DFT results

When a single V atom substituted for S in free-standing monolayer 2H-WS₂ is calculated with dielectric-dependent range-separated hybrid r2SCAN, the equilibrium charge state at midgap is 0.00 e, the highest stable charge state is 1 e and the most negative stable charge state is -1 e.